DFT results

Q: What does PBEsol give for SnGeTiO6 (P312)?
A: The ΔEf is -2.14 eV atom⁻¹.

Q: What does PBEsol give for GaInPSb (I212121)?
A: The ΔEf is -0.14 eV atom⁻¹.

Q: What does r²SCAN+D3(BJ) give for MgH4O2I2 (C2/m)?
A: The ΔEf is -1.25 eV atom⁻¹.

Q: What does PBEsol give for Nb2Rh4ZnHg (Cmmm)?
A: The ΔEf is -0.40 eV atom⁻¹.

Q: What does MACE-MPA-0 (machine-learned potential) give for TiTaZn4 (P4/mmm)?
A: The ΔEf is -0.10 eV atom⁻¹.

Q: What does PBEsol give for BaAgAl2 (R-3m)?
A: The ΔEf is -0.22 eV atom⁻¹.

Q: What does r²SCAN+rVV10 give for AuCd2GaO4 (I-42m)?
A: The ΔEf is -1.12 eV atom⁻¹.

Q: What does LAK give for Ti5TaIr2 (P-4m2) (remark: doubtful: it includes the strain energy of another functional's geometry)?
A: The ΔEf is -0.61 eV atom⁻¹.

Q: What does PBEsol give for YSeF (Pnma)?
A: The ΔEf is -2.89 eV atom⁻¹.

Q: What does PBEsol give for ZrTi2Cu (P4/mmm)?
A: The ΔEf is -0.03 eV atom⁻¹.

In the lab, AgCN (trigonal, R3m) shows a formation enthalpy of 146 kJ/mol (298 K).
Task: estimate the optB88-vdW result for silver cyanide (P6mm).
Answer: ΔEf 0.41 eV atom⁻¹

Task: estimate the PBEsol result for TiPt2In (Fm-3m).
Answer: ΔEf -0.66 eV atom⁻¹

Q: What does r2SCAN give for Mg5TeSe4 (Immm)?
A: The ΔEf is -1.34 eV atom⁻¹.

Task: estimate the HSE06 result for BeZnS2 (Pmn21).
Answer: ΔEf -1.06 eV atom⁻¹

Task: estimate the HSE06 result for Sn2Pb3S3Se2 (R-3m).
Answer: ΔEf -0.49 eV atom⁻¹

Task: estimate the LDA result for ZnSbI (Cmcm).
Answer: ΔEf -0.43 eV atom⁻¹

Task: estimate the r2SCAN result for AuInGe (F-43m).
Answer: ΔEf 0.11 eV atom⁻¹

Task: estimate the AM05 result for Mg2Cd2S3Te (R3m).
Answer: ΔEf -0.80 eV atom⁻¹

Task: estimate the PBEsol result for Pb2SiGe2 (Cm).
Answer: ΔEf 0.27 eV atom⁻¹

Task: estimate the PBEsol result for MoPt (P21/m).
Answer: ΔEf -0.20 eV atom⁻¹

Q: What does HSE06 give for CuMgPtSb (F-43m)?
A: The ΔEf is -0.41 eV atom⁻¹.

Q: What does r2SCAN give for Zr2NbAu (P4/mmm)?
A: The ΔEf is -0.31 eV atom⁻¹.

Q: What does PBEsol give for Be2Cd2HgTe5 (R3m)?
A: The ΔEf is -0.23 eV atom⁻¹.

Q: What does PBEsol give for Pb2HfO4 (P42/mbc)?
A: The ΔEf is -2.14 eV atom⁻¹.